Computed values

Crystal  Case  Theory  Remark  Vertical level above valence band of Si0.25Ge0.75 (charge -1 to -2) [eV]  Relaxation energy after the vertical transition (charge -1 to -2) [eV]  Vertical level above valence band of Si0.25Ge0.75 (charge -2 to -1) [eV]  Relaxation energy after the vertical transition (charge -2 to -1) [eV]  Mass-weighted displacement ΔQ between the charge states (-1/-2) [amu^½ Å]
Ge vacancy near the interface between SiO2 and relaxed Si0.25Ge0.75(001)  3.3 Å into the Si0.25Ge0.75 from interface 2, at a site bonded to 3 Ge + 1 Si  HSE06  one site in one model; a nearby site is lower; a lower state of another sort isn't counted; this method missed its lab check  0.85  0.21  0.45  0.19  3.1